Calculated properties

HSE06 on r²SCAN geometries run on amorphous form of InGaZnO4, O atom (bonded to 1 In, 1 Ga and 1 Zn; 2.82 Å from the defect) at an O vacancy (charge 0; the missing O was bonded to 1 In, 1 Ga and 1 Zn; nearest metals In at 1.6 Å, Ga at 1.6 Å, Zn at 2.7 Å, Zn at 3.1 Å and Ga at 3.4 Å) (remark: such values missed their lab check; a learned potential made the glass) finished: ¹⁷O quadrupole coupling C_Q (eQV_zz/h) = 5.07 MHz